DFT results

Calculations on the band of the O-H stretch of hydrogen-bonded OH bonded to Si (the higher in wavenumber of 2 such; one mode per cell) at the reacting site before the step O-H* + SiMe3(OMe) → O-SiMe2(OMe)* + CH4 on amorphous SiO2 with a surface OH density of 4.1 nm⁻² (1.5 nm² supercell) with rev-vdW-DF2 (remark: such values missed their lab check in r2SCAN+rVV10; one small patch, and a learned potential made the glass) yield a harmonic frequency of 3444 1/cm.